Simulation summary

ScFe6Ge4 [No. 166], antimony at the germanium position (10-fold site), 1 of 16 replaced
functional: DFT-r2SCAN
remark: not the ground state
a-axis length: 5.106 Å
unit-cell parameter c: 20.30 Å
mean dopant-site bond length (CN = 10): 2.660 Å
relative variation of the volume per atom: 1.334 %

NiCu2Al [No. 119]
functional: DFT-r2SCAN
a-axis length: 3.647 Å
unit-cell parameter c: 6.999 Å
density ρ: 7.589 g/cm³
mean nearest-neighbour (NN) spacing: 2.527 Å
smallest interatomic separation: 2.527 Å